compound, space group, theory, remark, result
CrMoNi8, P4/m, PBEsol, -, min. optical phonon freq. at Γ (imag. as negative) 160.2 cm^-1
CaC2N2S2, C2/c, optB88-vdW, doubtful: it includes the strain energy of another functional's geometry, formation energy from the elements -0.61 eV per atom